Sc4Hf4Co3IrCu4 (space group P-43m)
functional: BEEF-vdW
remark: doubtful: it includes the strain energy of another functional's geometry
E_mix (ref. ScHfIrCu and ScHfCoCu, both F4̄3m): 1.494 meV per atom

Sc₄Hf₄CoIr₃Cu₄ (space group P4̄3m, No. 215)
functional: r²SCAN
remark: doubtful: it includes the strain energy of another functional's geometry
E_mix (ref. ScHfIrCu and ScHfCoCu, both F4̄3m): 9.589 meV per atom